crystal & symmetry & case & functional & remark & E$_{form}$ [eV] \\
\hline
intermetallic Ba$_2$PdSn$_3$ & Fmmm & neutral V$_{Ba}$ (next to 4 Pd and 8 Sn), 24-atom cell, from the pure elements & MS-B86bl & doubtful: it includes the strain energy of another functional's geometry & 3.37 \\
Cd$_6$MgSe$_3$Te$_4$ & R3m & neutral V$_{Te}$ (site 1 of 4), 42-atom cell, from the pure elements & HSE06 & - & 2.88 \\
barium titanium niobium oxide (BaTi$_2$Nb$_2$O$_6$) & P4/mmm & neutral V$_{Ti}$, 33-atom cell, from the pure elements & TM & doubtful: it includes the strain energy of another functional's geometry & 4.69 \\
Hg$_5$CdSTe$_5$ & Cm & neutral H$_{i}$, 36-atom cell, from the pure elements & r²SCAN+SOC & doubtful: it includes the strain energy of another functional's geometry & 0.63 \\
In4Ga2PAs5 & Pmm2 & neutral As vacancy (site 4 of 5), 24-atom cell, from the pure elements & HSE06 & doubtful: it includes the strain energy of another functional's geometry & 2.66 \\
intermetallic TiTaW$_2$ & P4mm & neutral V$_{Ti}$, 32-atom cell, from the pure elements & GGA-PBEsol & - & 3.49 \\
La5Sb3Br & P63/mcm & neutral Sb-on-Br antisite, 36-atom cell, from the pure elements & GGA-PBEsol & - & 1.74 \\
intermetallic PtPd$_9$Au$_2$ & P4/mmm & neutral V$_{Au}$, 24-atom cell, from the pure elements & LDA & doubtful: it includes the strain energy of another functional's geometry & 2.22 \\
Ba$_6$NO$_3$F$_2$ & C2/m & neutral V$_{Ba}$ (site 2 of 2), 36-atom cell, from the pure elements & GGA-PBEsol & - & 0.97 \\
Na3AuIn2 & Fd-3m & neutral In interstitial, 24-atom cell, from the pure elements & LDA & doubtful: it includes the strain energy of another functional's geometry & 0.29 \\
calcium silver tin sulfide (CaAg$_2$SnS$_4$) & I$\bar{4}$2m & neutral Ca$_{i}$, 32-atom cell, from the pure elements & SG4 & doubtful: it includes the strain energy of another functional's geometry & -2.20 \\
Ba2LaTi2O7 & I4/mmm & neutral Ti vacancy, 24-atom cell, from the pure elements & LDA & doubtful: it includes the strain energy of another functional's geometry & 9.81 \\
intermetallic MoCr$_4$Ir & F$\bar{4}$3m & neutral Ir$_{Cr}$, 24-atom cell, from the pure elements & PET-OMat-S (machine-learned potential) & - & -0.11 \\
Al$_5$In$_3$P$_6$Sb$_2$ & Cm & neutral V$_{In}$ (site 1 of 3), 48-atom cell, from the pure elements & MS1 & doubtful: it includes the strain energy of another functional's geometry & 3.16 \\
Zn7Se6Te & Imm2 & neutral Se vacancy (site 1 of 3), 28-atom cell, from the pure elements & r²SCAN & doubtful: it includes the strain energy of another functional's geometry & 3.72 \\
intermetallic MgAu$_6$Zn$_5$ & C2/m & neutral C$_{i}$, 24-atom cell, from the pure elements & PET-OMat-S (machine-learned potential) & - & 3.61 \\
intermetallic TaMo$_{10}$ & C2/m & neutral Ta$_{Mo}$ (site 3 of 5), 33-atom cell, Ta-rich & GGA-PBEsol & - & -0.56 \\
intermetallic Nb$_5$Ir$_7$ & Pmm2 & neutral V$_{Nb}$ (site 1 of 3), 24-atom cell, Ir-rich & PET-MAD-S 1.6 (machine-learned potential) & - & 1.26 \\
Al$_5$InP$_2$Sb$_4$ & P1 & neutral O$_{i}$, 36-atom cell, from the pure elements & OFR2 & doubtful: it includes the strain energy of another functional's geometry & -2.68 \\
strontium magnesium titanium oxide (SrMg$_2$Ti$_2$O$_7$) & Imm2 & neutral Mg$_{Ti}$, 24-atom cell, from the pure elements & r²SCAN+D3(BJ) & doubtful: it includes the strain energy of another functional's geometry & 6.36 \\
intermetallic Mg14YMn & P-6m2 & neutral magnesium vacancy (V_Mg) (next to 10 Mg and 2 Y), supercell size: 32 atoms, reference: pure elements & GGA-PBEsol & - & 0.90 \\
lutetium palladium silicide (LuPd$_2$Si$_2$) & I4/mmm & neutral V$_{Si}$, 25-atom cell, from the pure elements & OFR2 & doubtful: it includes the strain energy of another functional's geometry & 2.14 \\
lead tin sulfide (Pb$_4$SnS$_5$) & C2/m & neutral V$_{S}$ (site 3 of 3), 30-atom cell, from the pure elements & HSE06 & doubtful: it includes the strain energy of another functional's geometry & 2.22 \\
Sc7InN8 & Pmmm & neutral N vacancy (site 5 of 5), 32-atom cell, from the pure elements & r²SCAN & - & 2.72 \\
platinum bismuth selenide (PtBi$_2$Se) & R$\bar{3}$m & neutral V$_{Bi}$, 28-atom cell, from the pure elements & HSE06 & doubtful: it includes the strain energy of another functional's geometry & 1.69 \\
Sn2GeSi & I-42d & neutral Ge-on-Sn antisite, 32-atom cell, from the pure elements & LAK & doubtful: it includes the strain energy of another functional's geometry & -0.18 \\
zirconium titanium nickel silicide (ZrTi$_2$NiSi$_4$) & Pm & neutral V$_{Ni}$, 32-atom cell, from the pure elements & r²SCAN+rVV10 & - & 1.26 \\
yttrium nickel antimonide (YNi$_4$Sb$_2$) & P4$_2$/mnm & neutral Sb$_{Y}$, 28-atom cell, from the pure elements & HSE06 & doubtful: it includes the strain energy of another functional's geometry & 4.24 \\
Ti$_3$ZrSb$_2$P$_2$ & P3m1 & neutral Sb$_{P}$ (next to 6 Ti), 32-atom cell, from the pure elements & r²SCAN & - & 2.29 \\
intermetallic Fe$_{13}$Co$_3$ & P4/mmm & neutral Fe$_{Co}$ (site 1 of 3), 32-atom cell, Co-rich & MACE-MPA-0 (machine-learned potential) & - & 0.03 \\
Pt$_4$S$_4$Se$_3$Te & P3m1 & neutral V$_{S}$ (site 4 of 4), 36-atom cell, from the pure elements & optB88-vdW & doubtful: it includes the strain energy of another functional's geometry & 2.11 \\
yttrium scandium antimonide (Y$_5$Sc$_3$Sb$_8$) & R$\bar{3}$m & neutral V$_{Y}$ (site 2 of 3), 32-atom cell, from the pure elements & GGA-PBEsol & - & 4.67 \\